LC-ωPBE-D3(BJ)/SMD//B3LYP-D4 run on the aqueous reaction CH3C(O)OOH + SiH(SiH3)(OSiH3)2 → CH3COOH + Si(OH)(SiH3)(OSiH3)2, undissociated molecules at 1 mol/L in pure water, no explicit solvent (remark: checked against only a few measurements) finished: Gibbs free energy change for the reaction at 25 °C = -453.3 kJ/mol
PW6B95-D3(BJ)//ωB97X-D3(BJ) run on the product complex of the gas-phase ligand exchange CrO2Cl2 + Zn(C2H5)2 → CrO2(C2H5)Cl + Zn(C2H5)Cl, singlet (remark: not checked against measurements) finished: H_rel (298 K, separated reactants as zero) = -141.6 kJ/mol